First-principles data

Within r²SCAN, a free-standing (10-10) nanofilm (thickness 1.17 nm) of hexagonal Ru (P6_3/mmc) (10-layer slab, Ru-terminated on both sides with an as-cut outer interlayer spacing of 0.78 Å, ordered O adlayer on the top surface at 8.7 atoms/nm²) (remark: this method missed its lab check on elements' work functions; magnetic here, unlike the bulk, perhaps spuriously) is found to have an average work function of the top and bottom surfaces of 5.29 eV.